Simulation summary

Crystal; Symmetry; Case; Method; Density of states within about 0.4 eV of the Fermi level [states/eV per atom]
Pt7In; Fm-3m; -; WC; 1.035
YSc2Hf3Ir6; Immm; -; LDA; 0.607
BaMg5Al2; Immm; Sr_Ba, doped with 12.5% strontium; r²SCAN+SOC; 0.390
V8W5; R-3m; neutral v_V (14-fold site), 52-atom supercell; HSE06; 0.530